Computed values

Zn5Co2O8 (space group #8); r2SCAN+U; density ρ 5.62 g/cm3; decomposition energy (negative if stable) 120 meV per atom
Ca3ZrO5 (space group #12); r²SCAN; density ρ 3.66 g/cm3; decomposition energy (negative if stable) 72 meV per atom; cohesive energy Ec 6.27 eV atom⁻¹
CoAgSnGe2 (space group P2/c); r²SCAN; density ρ 8.14 g/cm3; decomposition energy (negative if stable) 132 meV per atom; cohesive energy Ec 3.63 eV atom⁻¹; density of states at the Fermi energy 0.39 per eV per atom
AlSn2Se5F (space group #10); r2SCAN+rVV10; density ρ 5.17 g/cm3; decomposition energy (negative if stable) 35 meV per atom; cohesive energy Ec 3.81 eV atom⁻¹
ZrV2O5 (space group Pmc21); r2SCAN+U; density ρ 5.58 g/cm3
Au2Ga2SiO4 (space group #1); r²SCAN; density ρ 8.10 g/cm3; decomposition energy (negative if stable) 67 meV per atom; cohesive energy Ec 4.92 eV atom⁻¹; density of states at the Fermi energy 0.08 per eV per atom
ScVAsSe2 (space group #12); r2SCAN+rVV10; density ρ 5.23 g/cm3; decomposition energy (negative if stable) 80 meV per atom; cohesive energy Ec 4.79 eV atom⁻¹; density of states at the Fermi energy 0.16 per eV per atom
Sr2B (space group P2/m); r²SCAN; density ρ 2.73 g/cm3; cohesive energy Ec 3.42 eV atom⁻¹; density of states at the Fermi energy 0.35 per eV per atom
La2HfO4 (space group #55); r2SCAN+rVV10; density ρ 8.33 g/cm3; decomposition energy (negative if stable) 105 meV per atom; cohesive energy Ec 7.22 eV atom⁻¹; density of states at the Fermi energy 0.03 per eV per atom
BaMnNi2AlAs2 (space group #139); r²SCAN; density ρ 6.16 g/cm3; decomposition energy (negative if stable) 21 meV per atom; cohesive energy Ec 4.21 eV atom⁻¹; density of states at the Fermi energy 0.36 per eV per atom
CrNi2Ir (space group Pnma); r²SCAN; density ρ 12.55 g/cm3; decomposition energy (negative if stable) 63 meV per atom; cohesive energy Ec 5.04 eV atom⁻¹; density of states at the Fermi energy 0.95 per eV per atom
AlTiN (space group P-3m1); r²SCAN; density ρ 4.20 g/cm3; decomposition energy (negative if stable) 292 meV per atom; cohesive energy Ec 5.47 eV atom⁻¹; density of states at the Fermi energy 0.39 per eV per atom
W3Co2Al (space group #2); r²SCAN; density ρ 14.20 g/cm3; decomposition energy (negative if stable) 63 meV per atom; cohesive energy Ec 6.27 eV atom⁻¹; density of states at the Fermi energy 0.44 per eV per atom
Th2Fe3Si4 (space group Cmcm); r²SCAN; density ρ 8.21 g/cm3; decomposition energy (negative if stable) 6 meV per atom; cohesive energy Ec 5.52 eV atom⁻¹; density of states at the Fermi energy 0.53 per eV per atom
Pm3TlC (space group Pm-3m); r2SCAN+rVV10; density ρ 8.36 g/cm3; decomposition energy (negative if stable) -87 meV per atom; density of states at the Fermi energy 0.25 per eV per atom
ScC3Bi4 (space group R-3m); r2SCAN+rVV10; density ρ 8.45 g/cm3; decomposition energy (negative if stable) 162 meV per atom; cohesive energy Ec 4.75 eV atom⁻¹; density of states at the Fermi energy 0.41 per eV per atom